DFT results

O at the coincidence interface of Cu(111) with Ta-terminated trigonal Ta2N(0001) (most stable site, one solute atom per 0.72 nm², matched at 13:9 surface cells, rotated by 13.9°, Ta2N strained by -1.2% and -1.2%) was studied in r2SCAN meta-GGA (remark: an idealized interface, with no sites tried inside the Ta2N), where its d$_{min}$(O-Ta) at the O solute equals 2.03 Å, its d$_{min}$(O-Cu) at the O solute equals 2.08 Å, its d$_{min}$(O-N) at the O solute equals 2.68 Å, its Bader charge on the O solute atom equals -1.31 e and its volume of the Voronoi polyhedron around the O solute equals 10.2 Å³. Within PBEsol at r2SCAN's lattice, the Si-H pair (Si$_{\mathrm{Zr}}$–H$_{\mathrm{i}}$) in monoclinic ZrO$_2$ in P2$_1$/c (charge +1, C1 symmetry, local vibrational mode: the highest of 6, mainly a stretch of O-H) (remark: rough, as the stretch pulls hard on its neighbours) is found to have a harmonic frequency of 3038 1/cm. gaseous Hf(MeCp)(NMe2)2 (name: bis(dimethylamido)(methylcyclopentadienyl)hafnium) was studied in B2GP-PLYP-D3(BJ)//ωB97X-D3(BJ) (remark: not checked against measurements), where its vertical ionisation energy (VIE) equals 5.32 eV and its IE_ad equals 5.10 eV. the gas-phase dissociation P(O)H → PO + H was studied in CCSD(T)//ωB97X-D3(BJ) (remark: not checked against measurements), where its ΔE$_{diss}$(0 K) equals 2.79 eV. Within PBEsol (partly with r2SCAN force constants) + T-matrix and Boltzmann transport, Nb at the Hf position (NbHf) in monoclinic HfO$_2$ in P2$_1$/c (+1 charge state, 1 × 10²⁰ defects per cm³, excluding scattering by free carriers, isotropic average) (remark: the same calculation in r2SCAN missed its lab check on dopants that give free carriers; the defect's scattering is probably a little low; the host's anharmonic force constants fit less well than usual) is found to have a κ$_{lat}$ at 300 K with boundary scattering (L = 20 nm) of 5.13 W/m-K, a κ$_{lat}$ at 300 K with boundary scattering (L = 100 nm) of 8.05 W/m-K and a κ$_{lat}$ at 300 K with boundary scattering (L = 1000 nm) of 11.2 W/m-K. Vacancy-mediated migration of W in TiSi$_2$ in Fddd (on the Ti sublattice, in a pair with one Ti vacancy, cell setting with a < b < c) was studied in r2SCAN meta-GGA (remark: not checked against measurements; activation energies built on it missed their lab check), where its migration barrier in all three dimensions equals 5.58 eV and its highest saddle-point energy for solute jumps, relative to the most stable solute–vacancy pair equals 5.58 eV. Within HSE06 on r2SCAN geometries, substitutional F on the C site at the C-core 30° Shockley partial in the basal plane of SiC in P6$_3$mc (4H polytype, Burgers vector 1/3⟨1-100⟩, line along ⟨11-20⟩, glide plane (0001), core structure: glide set, with its core atoms paired along the line, one defect per 12.3 Å of line) (remark: the same calculation in r2SCAN missed its lab check in Si) is found to have an E$_b$ to the dislocation (E$_b$ > 0 attractive), E$_F$ − E$_{VBM}$ = 0.46 eV of 2.58 eV and an E$_b$ to the dislocation (E$_b$ > 0 attractive), E$_F$ − E$_{VBM}$ = 2.39 eV of 4.38 eV. A surface Si atom (bonded to 3 Co and 2 Si, and to C of the adsorbate; level with the adsorbate-free surface's top heavy atom; one of 2 alike) beside intact adsorbed thiophene on clean CoSi$_2$(111) surface with Si–Co–Si trilayer termination (0.91 nm⁻² coverage) was studied in r2SCAN on r2SCAN+rVV10 geometries, where its Bader atomic charge q(Si) in the electronic ground state equals 0.98 e and its final-state Bader charge of Si, including the core-hole charge equals -0.04 e. An O atom (bonded to 2 In, 1 Ga and 1 Zn; 2.36 Å from the defect) at an O vacancy holding one H (charge -1; as H on metal; the missing O was bonded to 2 In and 1 Ga; nearest metals Ga at 1.7 Å, In at 1.8 Å, In at 2.2 Å, Ga at 3.3 Å and Zn at 3.5 Å) in amorphous InGaZnO$_4$ cooled from the melt at 3 K/ps was studied in r2SCAN meta-GGA (remark: such values missed their lab check; a learned potential made the glass; it may ionize in a larger cell; metals trap two of the electrons, and in HSE06 such forms are almost never as stable as charge +1), where its electric quadrupole coupling constant C_Q of the O-17 nucleus equals 2.11 MHz and its electric-field-gradient (EFG) asymmetry η equals 0.31. Within r2SCAN+rVV10, HfO$_2$ (polar orthorhombic Pca2₁) doped with Ca on 3.12% of the cation sublattice and charge-balanced by vacancies on 1.56% of O sites ((001) thin film, in-plane biaxial strain +1%, one Hf$_{31}$CaO$_{63}$ quasirandom supercell, homogeneous ferroelectric switching along the polar/spacer layer-exchange path) (remark: this method missed its lab check; real films switch at far lower fields) is found to have an E$_c$,int from the path's maximum slope, forward direction of 24.3 MV/cm and an intrinsic switching field from the maximum slope of the energy path, backward of 16.2 MV/cm. P-for-S substitution in suspended single-layer SnS with puckered (phosphorene-like) structure was studied in HSE06 hybrid DFT (remark: such sites, shapes and spins missed their lab check), where its M$_{tot}$ (spin only, q = 0) equals 1 Bohr magnetons, its nearest-neighbour P–Sn distance in charge state 0 equals 2.58 Å, its Q$_B$(P) at q = 0 equals -0.94 e, its M$_{tot}$ (spin only, q = -1) equals 0.0 Bohr magnetons, its nearest-neighbour P–Sn distance in charge state -1 equals 2.57 Å and its Q$_B$(P) at q = -1 equals -1.12 e. Within B3LYP-D4/C-PCM with 12 explicit outer waters, [In(C$_2$H$_3$N)(H$_2$O)$_5$]3+ (solvent: water) (octahedral, singlet, ligand bound by 1 N; ligand, in any protonation state: acetonitrile) is found to have a mean length of the bonds between In and ligand N of 2.242 Å, a mean In–O(water) bond distance of 2.195 Å, a number of hydrogen bonds donated to outer-sphere water molecules of 10 and a number of hydrogen bonds accepted from outer-sphere water molecules of 2.